Computed values

Within DFT-r2SCAN, orthorhombic Sr3GaSn2 (Pnma) is found to have a nearest neighbours (Ga–Sn) of 2.78 Å, a nearest neighbours (Sr–Ga) of 3.13 Å and a nearest neighbours (Sr–Sn) of 3.38 Å.